DFT results

Calculations on an O atom (of a hydroxyl; neighbours Ga at 1.86 Å (which has 4 O), Zn at 1.91 Å (4 O); H at 1.005 Å; 1.0 Å from the defect) at interstitial H (charge +1; as a hydroxyl; nearest metals Zn at 2.4 Å, Ga at 2.5 Å, Zn at 2.6 Å, Zn at 2.8 Å and Zn at 2.9 Å) in amorphous indium gallium zinc oxide with an atomic ratio of In:Ga:Zn = 1:3:6 (1 eV broadening applied, energy calibrant: measured ZnO peak) with LAK with a full core hole on r2SCAN geometries (remark: such values missed their lab check; a learned potential made the glass) yield an E_onset (O K-edge, σ = 0.25 Mb) of 533.92 eV, an O K-edge absorption centroid position in the 528–548 eV window of 539.88 eV, an O K-edge XANES peak energy (peak 1 of 3) of 535.7 eV, an O K-edge absorption peak energy (2nd of 3 peaks) of 539.4 eV and an O K-edge photoabsorption peak location (no. 3 of 3) of 546.7 eV.
With r2SCAN with HSE06 band edges, we obtain for a phosphorus substitutional on nitrogen (PN) in orthorhombic tantalum(V) nitride (site 8f (4 × Ta, mean bond length 2.12 Å)) (remark: a further charge may be stable) a most positive stable charge state of 6 e.
Calculations on an O atom (bonded to 1 In, 1 Ga and 1 Zn at 1.85 to 2.09 Å) in low-density amorphous InGaZnO₄ (5.24 g/cm³) (defect-free quenched configuration #2) with LAK on r2SCAN geometries (remark: such values missed their lab check; a learned potential made the glass) yield a nuclear quadrupole coupling constant C_Q of ¹⁷O of -2.76 MHz.
With r2SCAN molecular dynamics, we obtain for one impact of a neutral 25 eV He atom on pristine tungsten (100) surface (normal incidence, impact parameters 0.42 Å to top-layer W and 1.76 Å to W at depth 1.5 Å, slab at 0 K, depth measured from the topmost host atom, positive inward) (remark: one trajectory, not a mean) a nearest-neighbor distance of the projectile at t = 13 fs of 1.93 Å, a nearest-neighbor distance of the projectile at t = 15 fs of 2.01 Å, a nearest-neighbor distance of the projectile at t = 16.9 fs of 2.28 Å, a nearest-neighbor distance of the projectile at t = 20.8 fs of 3.17 Å and a nearest-neighbor distance of the projectile at t = 22.7 fs of 3.71 Å.
With r²SCAN, we obtain for a near-interface Si dangling bond with two Si neighbours and one O neighbour in La:HfO₂/SiO₂/Si(001) (0.4 Å into the Si from interface 4, the lower (001) face of Si against SiO2, total charge 0, reaction: Si• + H2 → Si-H + H) (remark: one path at one site in one model; the released atom ends up bonded, not free; only H's modes are counted; the same calculation in HSE06 missed its lab check) a ZPE correction to the forward barrier (H) of -0.107 eV, a zero-point energy correction to the forward activation energy, with deuterium of -0.076 eV, a zero-point vibrational energy correction to the reverse activation barrier, ordinary hydrogen (¹H) of -0.219 eV, a zero-point contribution to the barrier of the back reaction with deuterium of -0.155 eV, a ZPE(final state) − ZPE(initial state), H isotope of 0.112 eV and a ΔE_ZPE (reaction, D) of 0.079 eV.
With HISS, we obtain for W on Hf's site near the interface of amorphous HfO2 on amorphous InGa3Zn2O8 (0.6 Å into the amorphous HfO2 from interface 2, at a site bonded to 6 O, Fermi level at the VBM of amorphous InGa3Zn2O8, against bcc W and hcp Hf) (remark: one site in one model; a hybrid's energy for a metal is a doubtful reference; not checked against measurements) a formation energy (q = +2) of -1.24 eV, a formation energy (q = +1) of 1.85 eV and a formation energy (q = 0) of 5.76 eV.
Calculations on the Rh(111)/Si-terminated 3C-SiC(111) coincidence interface containing Al (1 solute per 0.75 nm², 4:3 surface unit cell match, twist angle 30°, SiC strain 0.7% and 0.7%) with r²SCAN (remark: this method missed its lab check; an idealized interface, with no sites tried inside the SiC; the conductor would break within itself first) yield a ΔW_sep per solute atom (Rice-Wang), solute on the Rh fracture surface, negative for embrittlement of -0.22 eV and a Δ(2γ_int), solute on the Rh fracture surface of -0.05 J m-2.
Calculations on interstitial boron (Bᵢ) in silicon-I (charge -1, atom: Si with 1 B at 1.94 Å and 3 Si at 2.30 to 2.57 Å, part of the defect) with HSE06 ΔSCF on r2SCAN geometries (remark: such values missed their lab check; one k-point can split like atoms by about 0.3 eV; the frozen core may make Si's shifts 10 to 20% too large) yield a Si 2p core-level shift (CLS) referenced to the ideal bulk crystal of -0.55 eV.
With ωB97M-V//ωB97X-D3(BJ), we obtain for gaseous Si(SiMe3)Cl2 (name: dichloro(trimethylsilyl)silicon) (remark: not checked against measurements) a vertical IE of 7.53 eV, a VEA of 1.41 eV, an adiabatic electron affinity EA_ad of 2.24 eV and a vertical detachment energy (VDE) of the anion of 2.78 eV.
Calculations on an O atom (in CHO2; bonded to C, and to Al of the surface) of reacted HCOOH (split into CHO2 (on Al) and H (on O)) on clean α-Al₂O₃(0001) (surface coverage 0.73 nm⁻²) with r2SCAN+rVV10 (remark: other products may be lower) yield a r(O-C) of 1.29 Å, an interatomic distance of the O-Al bond (adsorbate to substrate) of 1.80 Å and a height above the topmost non-hydrogen atom of the adsorbate-free surface of 2.2 Å.
Calculations on gaseous GeBrI2⁺ (singlet, cation of: bromodiiodogermyl radical) with ωB97X-D3(BJ) yield a Ge-Br internuclear distance of 2.204 Å, a distance from central Ge to ligand I of 2.382 Å, an angle subtended at Ge by Br and I of 119 deg and an I-Ge-I bond angle of 123 deg.
With harmonic transition-state theory on rev-vdW-DF2, we obtain for the surface reaction Al(CH₃CH(CH₂)CH₃)Cl₂(ads) → AlCl₂(ads) + CH₃CH(CH₂)CH₃(ads) on CoAl(110), Al/Co-terminated (remark: this method missed its lab check on barriers; no saddle, as the path falls straight to the products) a log10 of the forward rate constant in s⁻¹ at 200 °C of 11.1, a log10 of the forward rate constant in s⁻¹ at 300 °C of 11.3, a log10 of the forward rate constant in s⁻¹ at 400 °C of 11.5, a 300 °C reverse rate constant per site at unit coverages, log10(k/s⁻¹) of 9.0 and a log₁₀ of the surface reaction probability per collision from the gas phase at 300 °C of 0.0.